Crystal & Space group & Case & Theory & Remark & Result \\
\hline
an isolated pair of neutral Co and Cu atoms & - & lowest electronic state found, head-on collision, by centre-of-mass energy & scalar-relativistic Hartree-Fock & not checked against measurements & turning-point distance for a collision energy of 3000 eV 0.3771 Å \\
free-standing Hf$_{0.5}$Zr$_{0.5}$O$_{2}$ slab (parent phase: monoclinic P21/c, orientation: (100), cation layers: 6) & - & Hf and Zr on alternating planes, each surface covered with 4 H$_{2}$O per 27 Å² cell & r²SCAN+rVV10 & not checked against measurements & E$_{rel}$ w.r.t. monoclinic P21/c bulk and H$_{2}$O(g) at 0 K -275.5 meV per cation \\
w-GaN:Lu with Lu at 16.7% of cation sites & - & (0001) film, ε$_{xx}$ = ε$_{yy}$ = -1%, single SQS cell (Ga$_{40}$Lu$_{8}$N$_{48}$) & r²SCAN+rVV10 & not checked against measurements & open-circuit longitudinal sound velocity along the c axis 6.81 km/s \\
(118)[1$\bar{1}$0] symmetric tilt grain boundary in C11b WSi$_{2}$ & - & - & r²SCAN + Landauer transport & this method missed its lab check on pure metals' clean boundaries; sensitive to the cell, as the crystal has few channels; may not be converged & specific resistance (resistance × area) 10.5 fΩ m²; mean electron reflection probability 61.3 %; Landauer conductance divided by cross-sectional area 0.05821 ×10¹⁵ S/m² \\
one Ag adatom on H/Si(100)-(2×1) with H–Si–Si–H dimers & - & - & transition-state theory on rev-vdW-DF2 with r²SCAN+rVV10's prefactor & the same calculation in r2SCAN+rVV10 missed its lab check on barriers; it lies within the top layers, so is no ordinary adatom; only a scale, as the barrier is under 3 kT & k$_{hop}$ per path along the easiest direction (T = 100 °C) 6.5e+10 s⁻¹; k$_{hop}$ per path along the easiest direction (T = 250 °C) 1.4e+11 s⁻¹; k$_{hop}$ per path along the easiest direction (T = 400 °C) 2.1e+11 s⁻¹ \\
cubic calcium difluoride & - & P$_{\mathrm{Ca}}$ & r²SCAN with HSE06 band edges & the host's gap may be too narrow & donor level (1+/0) above E$_{v}$ 5.57 eV; donor level (1+/0) below E$_{c}$ 3.88 eV; acceptor level (0/1-) above E$_{v}$ 6.29 eV; acceptor level (0/1-) below E$_{c}$ 3.16 eV; double acceptor level (1-/2-) above E$_{v}$ 6.74 eV; double acceptor level (1-/2-) below E$_{c}$ 2.71 eV \\
gas-phase reaction Ba(OEt)2 → Ba(OEt) + OEt & - & - & PBE0-D3(BJ) & not checked against measurements & bond dissociation energy at 298 K (as an enthalpy) 364.0 kJ/mol; reaction entropy at 298 K and 1 bar 159 J/(mol K) \\
reaction Ti(N(CH3)2)3(Cp)* → Ti(CH3NCH2)(N(CH3)2)2(Cp)* + H* on Al-terminated γ-TiAl(110) & - & - & harmonic transition-state theory on optB88-vdW//rev-vdW-DF2 & the same calculation in rev-vdW-DF2 missed its lab check on barriers & log10(k$_{f}$/s⁻¹) at 200 °C 2.2; log10(k$_{f}$/s⁻¹) at 300 °C 4.0; log10(k$_{f}$/s⁻¹) at 400 °C 5.2; base-10 logarithm of the per-site reverse rate constant in s⁻¹ at 300 °C and unit coverages 2.7; base-10 logarithm of the reactive sticking coefficient at 300 °C -6.7 \\
gas-phase reaction e + PdOCl → PdO + Cl⁺ + 2e & - & - & ωB97M-V//ωB97X-D3(BJ) & not checked against measurements & 0 K thermochemical threshold energy 15.84 eV \\
AlCl3 adsorbed on low-cristobalite SiO2(101) with a surface OCH3 density of 4.9 nm⁻² & - & coverage 0.61 per nm², intact & r²SCAN+rVV10 & not checked against measurements; counts from the monomer, though the vapour can be largely dimers; at best metastable, as a reacted form is lower in r2SCAN+rVV10 & E$_{slab}$+ads − E$_{slab}$ − E$_{ads}$,free -1.64 eV \\
cubic trinickel aluminide (Ni$_{3}$Al) & Pm$\bar{3}$m & F at a vacancy trap on the Al sublattice, 1 Al and 2 Ni around F, with one Ni hop giving V_Ni + Ni_Al & r²SCAN+rVV10 on rescaled r²SCAN geometries & not checked against measurements; run without spin, though r2SCAN would give the crystal moments & E$_{b}$ of interstitial F to the vacancy (no ZPE, E$_{b}$ > 0 for attraction) 2.51 eV; trapping energy of interstitial fluorine at the vacancy (positive if trapping is favourable, including r2SCAN zero-point energy) 2.55 eV \\
c-diindium trioxide & - & bromine hopping between interstitial positions, path: the lowest for long-range travel, charge +1 & DFT-r2SCAN & a rival form or path lies close; not checked against measurements & migration volume (positive if pressure raises the barrier) 0.8 Å^3; minimum ∂E$_{m}$/∂ε$_{biax}$ over orientations, (001) plane, tensile strain positive -85 meV/%; maximum ∂E$_{m}$/∂ε$_{biax}$ over orientations, (001) plane, tensile strain positive 100 meV/%; (∂E$_{m}$/∂ε)_min over orientations, uniaxial stress along [110], tension positive -57 meV/%; largest (most positive) strain coefficient of the migration energy among orientations, under uniaxial tension along [110] 65 meV/% \\
(0001) face of bare ruthenium & - & ordered monolayer of the alkyne C6H10 (R-C≡CH → RCC* + ½ H2, R = butyl), molecules packed at 3.97 per nm², 1 to a cell & rev-vdW-DF2 & not checked against measurements & reaction energy per molecule relative to the uncoated surface and gas-phase molecules (negative = favorable) -2.82 eV; reaction energy per unit area relative to the uncoated surface and gas-phase molecules (negative = favorable) -11.2 eV/nm²; work function of the bare surface 5.34 eV \\
gaseous Al(C2H5)I2 & - & 10 Pa in N$_{2}$ diluent (100 Pa) & unimolecular rate theory on CCSD(T)//PBE0-D3(BJ) & the same calculation in ωB97M-V missed its lab check on main-group rates & log10 k$_{uni}$ (k$_{uni}$ in s⁻¹, summed over all one-step decomposition channels) at 100 °C -8.9; log10 k$_{uni}$ (k$_{uni}$ in s⁻¹, summed over all one-step decomposition channels) at 200 °C -4.3; log10 k$_{uni}$ (k$_{uni}$ in s⁻¹, summed over all one-step decomposition channels) at 300 °C -1.3; log10 k$_{uni}$ (k$_{uni}$ in s⁻¹, summed over all one-step decomposition channels) at 400 °C 0.8; temperature at which the overall one-step unimolecular dissociation rate reaches 0.01 s⁻¹ 275 °C \\
gaseous SOF3 & - & name: trifluorooxosulfur & ωB97M-V//ωB97X-D3(BJ) & not checked against measurements & vertical IP 11.61 eV; IP_ad 8.68 eV; EA (vertical) 2.73 eV; VDE (anion) 5.34 eV \\
amorphous Al2SiO5 & - & one H2O molecule & r²SCAN on r²SCAN+rVV10 geometries & not checked against measurements; a learned potential made the glass; for the intact gas, which may also react with the glass; in some cells a lower path may be missing, or one of the path's saddles is unconfirmed, so the barrier may be too low & median permeation barrier over 5 cells (highest point on the lowest-barrier path through the glass, relative to the free gas) 1.05 eV; median of E$_{TS}$ − E$_{min}$ for diffusion over 5 cells (TS: highest point of the easiest path through the glass, min: lowest-energy site) 2.09 eV \\